First-principles data

α-cristobalite SiO₂(101) surface with 4.9 Cl atoms per nm², C atom (in CH3AlCl; bonded to 3 H and Al) of reacted AlMe2Cl (split into CH3AlCl2 (with Cl from the slab, on Cl) and CH3 (on Si)), coverage 0.61 per nm² by HSE06 ΔSCF on r2SCAN+rVV10 geometries (remark: its lab check passed, but had no case like this; other products may be lower) → C 1s binding energy (referenced to the vacuum level of the adsorbate-free surface, calibrated to one measured line) 289.15 eV
amorphous HfO₂ bearing 6.7 OH groups per square nanometer, C atom (bonded to 2 H, and to O and 2 Hf of the surface) of intact adsorbed CH2, coverage 0.84 per nm² by HSE06 ΔSCF on r2SCAN+rVV10 geometries (remark: its lab check passed, but had no case like this; one small patch, and a learned potential made the glass; at best metastable, as a reacted form is lower; a bond of the surface opens) → C 1s binding energy (referenced to the vacuum level of the adsorbate-free surface, calibrated to one measured line) 288.98 eV